Simulation summary

crystal & symmetry & case & functional & remark & result & measured \\
\hline
MgAgScSe3 & Cm & - & HSE06 & doubtful & mean electron effective mass 0.33 electron masses & - \\
Ga2Al2BP5 & R3m & - & GFN1-xTB (tight binding) & - & volume 20.0 Å³ per atom & - \\
ZrNbCAs & P-3m1 & P-3m1 site ordering, fraction of unlike pairs = 10% & PBEsol & - & volume 14.9 Å³ per atom & - \\
Co3Si & P6_3/mmc & uniaxially strained by -3% along [1-100] & HSE06 & - & calculated band gap 0.00 eV & unstrained Co3Si (phase not stated): band gap 0 eV (metallic, no gap) \\
NiPtBi3 & P2_1/m & - & r2SCAN & - & volume 23.5 Å³ per atom & - \\
YNiAl4Ga2 & R-3m & - & r2SCAN & - & density 4.413 g/cm³; mean distance to the nearest neighbour 2.529 Å; lattice constant a 4.117 Å; lattice constant c 30.37 Å; mean distance from the Ga site to its 7 nearest neighbours 2.726 Å & - \\
Mg2GdAg & I4/mmm & - & PBEsol+SOC & - & net magnetic moment 0.00 μB per atom & - \\
Cr5Ge3C & P6_3/mcm & - & r2SCAN & doubtful: it includes the strain energy of another functional's geometry & formation energy 0.08 eV per atom & - \\
CoPb2 & C2/m & - & PBEsol & - & mean distance from the Pb site to its first shell of neighbours 3.010 Å & - \\
Li3SeH & Pm-3m & biaxial ε∥ = +0.5%, (111) plane & PET-OMat-S+D3(BJ) (machine-learned potential) & - & energy relative to the unstrained cell 0.204 meV/atom; mean in-plane stress, positive in tension 0.571 GPa & - \\
VPd2 & Immm & +2% biaxial strain in the (010) plane, other dimensions held & r2SCAN & - & mean distance to the nearest neighbour 2.705 Å; shortest distance from Pd to its first shell of neighbours 2.705 Å; longest distance from Pd to its first shell of neighbours 2.854 Å & - \\
Ni2Au4Cu3Sn3 & P3m1 & - & PET-OMat-S (machine-learned potential) & - & elastic constant C11 115.3 GPa; elastic constant C12 108.3 GPa; elastic constant C13 81.04 GPa; elastic constant C33 69.52 GPa; elastic constant C44 10.13 GPa & - \\
Zr5Tl & P-62m & - & r²SCAN-L & doubtful: it includes the strain energy of another functional's geometry & energy relative to the Cmmm structure 38.72 meV/atom & - \\
KSrGeO3F & P-6m2 & - & PBEsol & - & volume 19.0 Å³ per atom & - \\
Na2ScRuO6 & P4/mmm & P4/mmm site ordering, fraction of unlike pairs = 67% & PBEsol & doubtful & volume 12.1 Å³ per atom & - \\
Mo3AsP2 & R32 & R32 site ordering, fraction of unlike pairs = 42% & PBEsol & - & density of states within about 0.4 eV of the Fermi level 0.427 states/eV per atom; energy relative to the R32 order with 67% unlike pairs -11.62 meV/atom & - \\